HSE06+D3(BJ) predicts that 1T-hafnium(IV) telluride (P = 1.5 GPa) has a DOS near E_F (about ±0.2 eV) of 0.200 states/eV per atom and a ⟨v_F⟩ of 5.210 10⁵ m/s.
r2SCAN+D3(BJ) gives orthorhombic ZnBiI (space group Cmcm, No. 63) a wavenumber of the lowest-lying optical phonon at the Brillouin zone centre (negative if imaginary) of 12.44 cm⁻¹.